Computed values

V_O near the a-ZrO2/a-SiO2 interface, d = 1.4 Å from interface 2 into a-SiO2, first shell 2 Si / 1 Zr | HISS (remark: one site in one model; shallow levels aren't counted) | equilibrium charge state for EF = E_VBM of a-ZrO2 2 e | thermodynamically stable charge state for EF at the a-ZrO2 CBM -1 e